Computed values

r²SCAN+SOC run on Cd3Zn3S2Se4 in Cm, Al substituting for Zn (site 2 of 3), 1 in 9 (remark: doubtful: it includes the strain energy of another functional's geometry) finished: substitution energy = 0.84 eV
r²SCAN+rVV10 run on RbIrPoO6 in P312, (11-20) surface, 5.5 Å film finished: net magnetic moment = 0.11 μB per atom
r2SCAN run on Cu3Ta2O8 (copper tantalum oxide) in P-1, No. 2 (remark: not the ground state) finished: volume = 11.5 Å³ per atom
r²SCAN+SOC run on Ag6Al in C2/m finished: density of states within about 0.4 eV of the Fermi level = 0.260 states/eV per atom
PBEsol run on Al2InNP2 in I-4m2, No. 119, neutral nitrogen vacancy, 30-atom supercell, referenced to the pure elements finished: formation energy = 2.97 eV
PBEsol run on ZrTiN (zirconium titanium nitride) in Pmn2_1, No. 31 finished: lowest optical phonon at the zone centre (negative if imaginary) = 60.47 cm⁻¹
PBEsol run on ScZr8, (10-10) film, about 7 Å thick ({11-20} on the underlying hexagonal axes), with Ta for the outermost Zr finished: work function = 4.68 eV
PBEsol run on LaFeSi2 (lanthanum iron silicide) in Cmcm, No. 63, (0 0 1) surface, film 6.0 angstroms in thickness finished: net magnetic moment = 0.43 μB per atom
LDA run on CuAlTe2 in Pm, sheet, 3 layers finished: electron affinity = 3.84 eV
LDA run on intermetallic Pt2In3 in P-3m1, No. 164, (0001) surface, film 16.6 angstroms in thickness (remark: doubtful) finished: work function = 4.27 eV
r2SCAN run on titanium dioxide in Pnma, No. 62, (0 0 1) surface, film 4.5 angstroms in thickness finished: surface energy = 0.87 J/m² [measured: TiO2 (rutile, P42/mnm): mean surface energy = 2.2 J/m² (surface enthalpy)]
PBEsol run on ZrMnPt2 in I4/mmm, (100) surface, 8.0 Å film finished: net magnetic moment = 0.84 μB per atom
r2SCAN run on SrRh4Ga6 in P-6m2, neutral Sr interstitial, 33-atom cell, from the pure elements finished: formation energy = 4.33 eV
LDA run on LaTlI (lanthanum thallium iodide) in P-3m1, No. 164 (remark: doubtful: it includes the strain energy of another functional's geometry) finished: formation energy = -1.13 eV per atom
TASK run on ordered Sc0.625Ga0.375N in P2/m, No. 10 finished: calculated widest gap near the Fermi level = 1.914 eV, calculated gap between filled and empty levels = 1.914 eV
r²SCAN-L run on HoAsO4 in I41/amd finished: largest spin moment on one atom = 3.833 μB